DFT results

| crystal | system | method | remark | result |
|---|---|---|---|---|
| AlEt3 adsorbed on GaN(0001), with OH on three in four of the top Ga atoms and H2O on the rest | coverage 0.95 per nm², intact | HSE06-D3//r2SCAN+rVV10 | not checked against measurements; the slab has an unscreened polarization field; counts from the monomer, though the vapour can be largely dimers; the surface is metastable, as it has a lower form; at best metastable, as a reacted form is lower in r2SCAN+rVV10 | adsorption energy E_ads (negative = exothermic) -1.29 eV |
| CO on β-Si3N4(0001) with 6.0 Si-H and 6.0 NH per nm² | coverage 0.67 per nm², intact | RPBE-D3//r2SCAN+rVV10 | not checked against measurements | adsorption energy E_ads (negative = exothermic) -0.17 eV |
| AcOH adsorbed on the bare GaSb(110) surface | coverage 0.63 per nm², intact | HSE06-D3//r2SCAN+rVV10 | the same calculation in r2SCAN+rVV10 missed its lab check | adsorption energy E_ads (negative = exothermic) -0.99 eV |
| iPr-dad adsorbed on Ni/Si-terminated NiSi(010) (axes b < a < c) | iPr-dad: 1,4-diisopropyl-1,4-diazabutadiene | RPBE//rev-vdW-DF2 | the same calculation in rev-vdW-DF2 missed its lab check; may include a sideways shift of the top layer, which this method favours | E_ads (negative if bound) -1.27 eV; ΔE_form with CH4, NH3 and H2 gases as the energy reference 8.33 eV |
| CO adsorbed on O-precovered (5.9 nm⁻²) Si-terminated TaSi2(10-12) | 1.53 nm² cell | RPBE//rev-vdW-DF2 | the same calculation in rev-vdW-DF2 missed its lab check on clean surfaces; the surface itself rearranges | E_ads (negative if bound) -1.10 eV; E_ads − E_ads(clean surface), positive if weaker -0.07 eV |
| GaMe3 adsorbed on fluorinated α-Al2O3(0001), with 5.1 terminal F and 5.1 bridging F per nm² | coverage 0.73 per nm², intact | ωB97M-V//r2SCAN+rVV10 | not checked against measurements; partly dissociated, with a bond stretched by over 18%; at best metastable, as a reacted form is lower in r2SCAN+rVV10; a bond of the surface opens | adsorption energy E_ads (negative = exothermic) -0.99 eV |
| Ru(acac)3 adsorbed on Al-terminated RuAl(100) precovered with 22.3 Ru per nm² | 1.61 nm² cell, acac: acetylacetonate | optB88-vdW//rev-vdW-DF2 | the same calculation in rev-vdW-DF2 missed its lab check on clean surfaces; the search may have missed a lower arrangement of the layer | E_ads (negative if bound) -7.18 eV |
| H2/Ir(111) precovered with hfac at a density of 2.5 nm⁻² | 1.61 nm² cell, hfac: hexafluoroacetylacetonate | RPBE//rev-vdW-DF2 | the same calculation in rev-vdW-DF2 missed its lab check on clean surfaces; an adsorbed state may be short-lived; only a state on top of the layer, and a chemisorbed one may have been missed; it may split as it lands | E_ads (negative if bound) 0.00 eV |